Computed values

compound & case & theory & remark & relative energy ΔE referenced to 0.5 perovskite BaTiO$_3$ and 0.5 perovskite CaZrO$_3$ [meV per formula unit] \\
\hline
perovskite cell of 8 BaTiO$_3$ units with co-substitution of 4 Ba by Ca and 4 Ti by Zr & one quasi-random cell, stress-free & LDA & not checked against measurements; the perovskite cell's tilts and polarity may come from its cation order & 203.1 \\